Q: What does r2SCAN give for the (100) surface of Zr2MoN3 [C2/m] (11.4 Å film)?
A: The density of states within about 0.2 eV of the Fermi level is 0.356 states/eV per atom.

Task: estimate the LDA result for the (100) surface of IrO2 [P42/mnm] (6.7 Å film) (remark: doubtful: the cells may differ in a second way, such as a distortion that only some of them made, so their differences needn't come from the stated change).
Answer: density of states within about 0.2 eV of the Fermi level 0.788 states/eV per atom

Task: estimate the r2SCAN result for the point defect Rb_Cs in SnMgCs2Te4 [I-42m, No. 121] (substitution level 1/8).
Answer: theoretical widest gap near the Fermi level 1.472 eV and theoretical gap between filled and empty levels 1.472 eV

Task: estimate the SevenNet-l3i5 (machine-learned potential) result for the point defect Sb_Cu in delafossite copper aluminum oxide [R-3m, No. 166] (substitution level 1/13).
Answer: substitution energy 1.02 eV